Simulation summary

According to DFT-LDA, the (11-20) surface of Mn2Co2SiGe (P-6m2) (7.9 Å film) (remark: doubtful: it includes the strain energy of another functional's geometry) has a surface energy γ of 2.39 J/m².
According to hybrid DFT (HSE06), Ni2In3Bi (Fmm2, orthorhombic) has a calculated VBM–CBM gap of 0.00 eV.
According to DFT (PBEsol), a neutral C_i center in Mg3Y3IrCuZn (P3, trigonal) (27-atom cell, chemical potentials of the pure elements) has a ΔEf of 0.81 eV.
According to DFT-LDA, the (100) surface of Ba2YO3F (P4/nmm) (10.8 Å film) has an IP of 3.82 eV.
According to DFT (r2SCAN), a neutral Va_Sr center (10-fold site) in SRO (C2221, orthorhombic) (simulation box of 40 atoms) has a mean radial shift ⟨Δr⟩ of the defect's first neighbours (negative if inward) of 0.061 Å and a max. displacement of host atoms of 0.252 Å.
At the DFT (r2SCAN) level, a Na_Al center in chalcopyrite silver aluminium selenide (with 25% sodium) shows a length of lattice vector a of 5.939 Å, a unit cell dimension c of 11.65 Å, a mean distance between the dopant and its 4 nearest neighbours of 2.766 Å and a relative change in volume per atom of 4.299 %.
According to DFT (PBEsol), CuPt3Co4O8 (R-3m, rhombohedral) has an enthalpy of mixing ΔH_mix from the R-3m end members PtCoO2 and CuCoO2 of 10.03 meV/atom.
According to SevenNet-l3i5 (machine-learned potential), a (10-10)-oriented La2Pd6Al surface (P-3m1, trigonal) (thickness t = 5.0 Å) has a surface energy γ of 0.89 J/m².